Calculated properties

a-In-Zn-O (cation ratio In:Zn = 5:1), O atom (bonded to 3 In; 3.91 Å from the defect) (the higher in shift of 2 such) at interstitial H (charge -1; as a hydroxyl; nearest metals In at 2.5 Å, In at 2.6 Å, In at 2.6 Å, In at 2.8 Å and In at 2.9 Å) / r2SCAN (remark: not checked against measurements; a learned potential made the glass; it may ionize in a larger cell; metals trap two of the electrons, and in HSE06 such forms are almost never as stable as charge +1; without the cell's charged background, about 0.2 eV higher per unit of positive charge; with the core hole its sign may differ) / initial-state O 1s binding-energy shift (relative to its element's mean in the defect-free film): -0.18 eV / initial-state O 1s binding-energy shift (relative to the same atom without the defect): 0.05 eV
amorphous In-Ga-Zn oxide (In:Ga:Zn = 2:3:1), O atom (bonded to 3 In and 1 Ga; 2.72 Å from the defect) at an O vacancy (charge 0; the missing O was bonded to 2 In and 2 Ga; nearest metals Ga at 1.6 Å, In at 2.0 Å, In at 2.2 Å, Ga at 2.2 Å and Zn at 3.5 Å) / r2SCAN (remark: not checked against measurements; a learned potential made the glass; with the core hole its sign may differ) / initial-state O 1s binding-energy shift (relative to its element's mean in the defect-free film): 0.08 eV / initial-state O 1s binding-energy shift (relative to the same atom without the defect): 0.23 eV
a-In-Ga-O (cation ratio In:Ga = 3:1), O atom (bonded to 4 In; 3.94 Å from the defect) at an O vacancy holding two H (charge +2; as one H on metal and a hydroxyl; the missing O was bonded to 3 In and 1 Ga; nearest metals Ga at 2.0 Å, In at 2.1 Å, In at 2.2 Å, In at 2.4 Å and In at 3.6 Å) / r2SCAN (remark: not checked against measurements; a learned potential made the glass; without the cell's charged background, about 0.2 eV higher per unit of positive charge; with the core hole its sign may differ) / initial-state O 1s binding-energy shift (relative to its element's mean in the defect-free film): 0.02 eV / initial-state O 1s binding-energy shift (relative to the same atom without the defect): 0.20 eV
amorphous In-Ga oxide (In:Ga = 1:1), O atom (bonded to 2 In and 1 Ga; 3.00 Å from the defect) at interstitial H (charge -1; as H on metal; nearest metals Ga at 1.7 Å, In at 1.8 Å, Ga at 2.7 Å, In at 3.1 Å and Ga at 3.3 Å) / r2SCAN (remark: not checked against measurements; a learned potential made the glass; usually not the lowest form at this charge; includes a lasting rearrangement of the glass; without the cell's charged background, about 0.2 eV higher per unit of positive charge; with the core hole its sign may differ) / initial-state O 1s binding-energy shift (relative to its element's mean in the defect-free film): 0.18 eV / initial-state O 1s binding-energy shift (relative to the same atom without the defect): 0.52 eV
a-In–Ga–Zn–O with cation ratio In:Ga:Zn = 3:2:1, O atom (bonded to 2 In and 2 Ga; 3.63 Å from the defect) at interstitial H (charge -1; as a hydroxyl; nearest metals Ga at 2.4 Å, Ga at 2.5 Å, Zn at 2.5 Å, In at 2.7 Å and In at 2.7 Å) / r2SCAN (remark: not checked against measurements; a learned potential made the glass; it may ionize in a larger cell; metals trap two of the electrons, and in HSE06 such forms are almost never as stable as charge +1; without the cell's charged background, about 0.2 eV higher per unit of positive charge; with the core hole its sign may differ) / initial-state O 1s binding-energy shift (relative to its element's mean in the defect-free film): -0.14 eV / initial-state O 1s binding-energy shift (relative to the same atom without the defect): 0.01 eV
a-In-Zn-O (cation ratio In:Zn = 1:2), O atom (bonded to 1 In and 3 Zn; 3.40 Å from the defect) at an O vacancy (charge 0; the missing O was bonded to 2 In and 2 Zn; nearest metals In at 1.5 Å, Zn at 1.9 Å, Zn at 2.4 Å, In at 2.5 Å and Zn at 2.9 Å) / r2SCAN (remark: not checked against measurements; a learned potential made the glass; includes a lasting rearrangement of the glass; with the core hole its sign may differ) / initial-state O 1s binding-energy shift (relative to its element's mean in the defect-free film): 0.04 eV / initial-state O 1s binding-energy shift (relative to the same atom without the defect): 0.12 eV
low-density amorphous InGaZnO4 (5.53 g/cm³), O atom (bonded to 2 In and 1 Ga; 3.94 Å from the defect) at an O vacancy (charge 0; the missing O was bonded to 2 In and 2 Ga; nearest metals Ga at 1.8 Å, In at 1.9 Å, Ga at 2.4 Å, In at 2.6 Å and Ga at 3.4 Å) / r2SCAN (remark: not checked against measurements; a learned potential made the glass; with the core hole its sign may differ) / initial-state O 1s binding-energy shift (relative to its element's mean in the defect-free film): -0.29 eV / initial-state O 1s binding-energy shift (relative to the same atom without the defect): -0.18 eV
amorphous In-Zn oxide (In:Zn = 2:1), O atom (bonded to 2 In and 2 Zn; 3.50 Å from the defect) at an O vacancy (charge +2; the missing O was bonded to 2 In and 1 Zn; nearest metals In at 2.4 Å, Zn at 2.6 Å, In at 2.8 Å, In at 3.0 Å and In at 3.1 Å) / r2SCAN (remark: not checked against measurements; a learned potential made the glass; without the cell's charged background, about 0.2 eV higher per unit of positive charge; with the core hole its sign may differ) / initial-state O 1s binding-energy shift (relative to its element's mean in the defect-free film): -0.15 eV / initial-state O 1s binding-energy shift (relative to the same atom without the defect): 0.21 eV
a-Ga-Zn-O (cation ratio Ga:Zn = 5:1), O atom (bonded to 2 Ga and 1 Zn; 3.84 Å from the defect) at interstitial H (charge +1; as a hydroxyl; nearest metals Ga at 2.4 Å, Ga at 2.4 Å, Ga at 2.8 Å, Zn at 2.9 Å and Ga at 3.0 Å) / r2SCAN (remark: not checked against measurements; a learned potential made the glass; without the cell's charged background, about 0.2 eV higher per unit of positive charge; with the core hole its sign may differ) / initial-state O 1s binding-energy shift (relative to its element's mean in the defect-free film): -0.35 eV / initial-state O 1s binding-energy shift (relative to the same atom without the defect): 0.00 eV
a-In-Ga-O (cation ratio In:Ga = 1:5), O atom (bonded to 3 Ga; 3.28 Å from the defect) at interstitial H (charge +1; as a hydroxyl; nearest metals Ga at 2.3 Å, Ga at 2.6 Å, Ga at 2.8 Å, Ga at 2.8 Å and Ga at 2.8 Å) / r2SCAN (remark: not checked against measurements; a learned potential made the glass; without the cell's charged background, about 0.2 eV higher per unit of positive charge; with the core hole its sign may differ) / initial-state O 1s binding-energy shift (relative to its element's mean in the defect-free film): -0.04 eV / initial-state O 1s binding-energy shift (relative to the same atom without the defect): 0.10 eV
amorphous In-Ga-Zn oxide (In:Ga:Zn = 1:3:2), O atom (bonded to 1 In, 2 Ga and 1 Zn; 2.91 Å from the defect) at an O vacancy (charge +2; the missing O was bonded to 3 Ga and 1 Zn; nearest metals Ga at 2.1 Å, Ga at 2.3 Å, Ga at 2.3 Å, Zn at 2.4 Å and Ga at 3.0 Å) / r2SCAN (remark: not checked against measurements; a learned potential made the glass; without the cell's charged background, about 0.2 eV higher per unit of positive charge; with the core hole its sign may differ) / initial-state O 1s binding-energy shift (relative to its element's mean in the defect-free film): 0.50 eV / initial-state O 1s binding-energy shift (relative to the same atom without the defect): 0.21 eV